HSE06 hybrid DFT gives the (11-20) surface of KAsSeO6 (P312) (7.3 Å film) an average nearest-neighbor distance ⟨dNN⟩ of 1.837 Å, an extent of the slab's atomic coordinates along the surface normal of 7.229 Å and a min. internuclear distance of 1.605 Å.